DFT results

We ran DFT (r2SCAN) on RuFe3Al4 (space group P4/mmm) (remark: doubtful: it relaxed to a cell whose proportions differ from the given one's by over 8%) and found that its formation energy is -0.33 eV per atom.
We ran DFT (r2SCAN) on NbCr5 (space group Cmmm) (remark: doubtful: it includes the strain energy of another functional's geometry) and found that its formation energy is 0.32 eV per atom.
We ran DFT-PBEsol on MoRu4Al3 (space group Cmmm) and found that its formation energy is -0.55 eV per atom.
We ran DFT (r2SCAN) on Ba3Cu2P4 (space group C2/m) and found that its formation energy is -0.86 eV per atom.
When BaPtIrSi2 (space group I-4m2) is calculated with DFT (LDA) (remark: doubtful: it includes the strain energy of another functional's geometry), the formation energy is -0.80 eV per atom.
We ran DFT-PBEsol on V3Al (space group P6_3/mmc) and found that its formation energy is -0.05 eV per atom.
When K2MgC2O6 (space group R-3m) is calculated with DFT (r2SCAN), the formation energy is -2.09 eV per atom.
When Ag2CdGeO3Se (space group Cm) is calculated with hybrid DFT (HSE06), the formation energy is -0.77 eV per atom.
We ran PET-MAD-S 1.6 (machine-learned potential) on In2Al3NP4 (space group R3m) and found that its formation energy is -0.47 eV per atom.
We ran rVV10 on ZrTiSe6 (space group P-1) and found that its formation energy is -0.90 eV per atom.
We ran DFT (r2SCAN) on C10Cl4N4S4 (space group P21/c) (remark: doubtful: it includes the strain energy of another functional's geometry) and found that its formation energy is 0.09 eV per atom.
We ran HSE06+D3(BJ) on TaMo3Se7Te (space group P3m1) (remark: doubtful: it includes the strain energy of another functional's geometry) and found that its formation energy is -0.71 eV per atom.
We ran DFT (r2SCAN) on ZnCd3SeTe3 (space group Amm2) and found that its formation energy is -0.60 eV per atom.
When CsRbOsO4 (space group C2) is calculated with SevenNet-l3i5 (machine-learned potential), the formation energy is -1.35 eV per atom.
When Hf2NbGa (space group Cmcm) is calculated with DFT (r2SCAN), the formation energy is -0.28 eV per atom.
When La2PO2 (space group I4/mmm) is calculated with RPA@r²SCAN, the formation energy is -2.71 eV per atom.
We ran DFT (r2SCAN) on SrBaZrVO6 (space group F-43m) and found that its formation energy is -3.31 eV per atom.
We ran WC on Nb2Co3Si (space group P63/mmc) (remark: doubtful: it includes the strain energy of another functional's geometry) and found that its formation energy is -0.49 eV per atom.
When Mo3Rh4Co (space group Cmm2) is calculated with vdW-DF-cx (remark: doubtful: it includes the strain energy of another functional's geometry), the formation energy is -0.05 eV per atom.
We ran hybrid DFT (HSE06) on CrNiCo4Al2 (space group R-3m) (remark: doubtful: it includes the strain energy of another functional's geometry) and found that its formation energy is -0.13 eV per atom.
When ordered SnSe0.8Te0.2 (space group I4/mmm) is calculated with DFT (LDA) (remark: doubtful: it includes the strain energy of another functional's geometry), the formation energy is -0.42 eV per atom.
When VZnBi (space group I4/mmm) is calculated with DFT (LDA) (remark: doubtful: it includes the strain energy of another functional's geometry), the formation energy is 0.10 eV per atom.
We ran MACE-MPA-0 (machine-learned potential) on PdCu4Ag (space group F-43m) and found that its formation energy is -0.01 eV per atom.
When Pd4Au2Ag3 (space group C2/m) is calculated with PET-OMat-S (machine-learned potential), the formation energy is -0.09 eV per atom.
We ran MACE-MPA-0 (machine-learned potential) on Au6Si2O7 (space group C2/m) and found that its formation energy is -0.97 eV per atom.
We ran DFT (r2SCAN) on ZrNiGa (space group P-62m) and found that its formation energy is -0.70 eV per atom.
We ran DFT (LDA) on CoPtNiGa (space group P4/nmm) (remark: doubtful: it includes the strain energy of another functional's geometry) and found that its formation energy is -0.27 eV per atom.
We ran PET-OMat-S (machine-learned potential) on HfZrSbAs (space group P-3m1) and found that its formation energy is -0.87 eV per atom.
We ran rVV10 on In2Te2ClBr (space group Cm) and found that its formation energy is -0.65 eV per atom.
When VIrSe4 (space group C2/m) is calculated with rev-vdW-DF2, the formation energy is -0.41 eV per atom.
We ran r²SCAN+rVV10 on Ba2CdBr6 (space group P-31m) and found that its formation energy is -2.11 eV per atom.
We ran r²SCAN+D3(BJ) on C8H6N2O2Te4 (space group P-1) and found that its formation energy is 0.00 eV per atom.